First-principles data

HISS gives Ag5MgSr (100) (space group I-4m2) (10.8 Å thin film) (remark: doubtful: it includes the strain energy of another functional's geometry) a surface energy of 0.84 J/m2.